Computed values

At the r2SCAN meta-GGA level, Ti2Ir3Sn2 (R3m) shows a 3d-projected local density of states at the Fermi level per eV per titanium atom of 1.16, a 5d-projected local density of states at the Fermi level per eV per iridium atom of 0.69, a 5s-projected local density of states at the Fermi level per eV per tin atom of 0.030 and a 5p-projected local density of states at the Fermi level per eV per tin atom of 0.23.

At the r2SCAN+U level, monoclinic Cu2Mn3O8 (C2/m) shows a rate of change of the band gap with pressure of 0.0 meV/GPa, a calculated hydrostatic deformation potential of the gap (dE_g/dlnV) of 0.01 eV, a calculated hydrostatic deformation potential of the lowest direct gap (dE/d ln V) of 0.47 eV, a d ln μ/d ln V of the magnetic moment μ of 0.48 and a bulk modulus B of 154 GPa.

According to r2SCAN meta-GGA, orthorhombic YSc2Zn (Immm) has an avg. Im ε_inter for λ from 800 to 2500 nm of 31.

According to r2SCAN+U, Sr2CaCu3O6 (P4/mmm) has a minimum copper–oxygen bond distance d_min of 1.79 angstrom, a minimum calcium–oxygen bond distance d_min of 2.44 angstrom and a minimum strontium–oxygen bond distance d_min of 2.67 angstrom.